We ran r2SCAN+rVV10 with HSE06 band edges on the Al_Zn defect in ordered Cd0.5Zn0.5Te (Cm, monoclinic) (2a site at x = 0.75, y = 0, z = 0.42, growth conditions giving the lowest defect formation energy) and found that its formation energy with Fermi level at valence band top (charge +1) is -0.84 eV, its formation energy with Fermi level at valence band top (charge 0) is 0.98 eV and its formation energy with Fermi level at valence band top (charge -1) is 2.99 eV.
We ran DFT-r2SCAN on N on O's site next to Sn on In's site in InGaZnO4 (P2/m) (an ordered alloy) (remark: N_O–Sn_In(+5) may not be converged) and found that its transition level above valence band (+5/+1) is -0.20 eV.